* amorphous oxide of In and Ga in the atomic ratio 3:1, Ga atom (bonded to 4 O at 1.82 to 1.92 Å), pristine structure from quench run 5: LAK on r2SCAN geometries (remark: such values missed their lab check; a learned potential made the glass) quadrupole interaction constant C_Q of the ⁷¹Ga nucleus 21.8 MHz